DFT results

Within r2SCAN+rVV10, Cl1 F1 I1 Tl3 (space group #11) is found to have a Tl 6s electron count per atom (filled states) of 1.8, an occupied Tl 6s band center relative to the valence band maximum of -3.49 eV, a Tl 6p electron count per atom (filled states) of 0.8, an occupied Tl 6p band center relative to the valence band maximum of -2.99 eV, an I 5p electron count per atom (filled states) of 5.2 and an occupied I 5p band center relative to the valence band maximum of -1.14 eV. Within r2SCAN+U, Li2ZnMn3O8 (space group P213) is found to have a minimum Mn–O interatomic distance of 1.84 Å, a minimum Zn–O interatomic distance of 1.94 Å and a minimum Li–O interatomic distance of 1.95 Å. Within HSE06 hybrid DFT, Ce1 O6 Tl2 U1 (space group #225) is found to have a computed band gap of 2.73 eV. Ba1 Pt1 Sn1 (space group #12) was studied in r2SCAN meta-GGA, where its bulk modulus B0 equals 37 GPa. Within r2SCAN meta-GGA, Al2 Gd2 O7 Sr1 (space group #139) is found to have a separation of the two highest valence bands in the VBM spin channel of 0.00 eV. As1 Ca1 O6 V1 (space group #163) was studied in r2SCAN meta-GGA, where its bulk modulus B0 equals 125 GPa. Ag2 Ba1 Ga1 Te4 (space group #121) was studied in r2SCAN+rVV10, where its density of states at the Fermi level with spin-orbit coupling equals 0.42 per eV per atom. Al1 Au1 Pd1 Pt1 (space group #99) was studied in r2SCAN meta-GGA, where its bandgap calculated with spin–orbit coupling (SOC) equals 0.00 eV.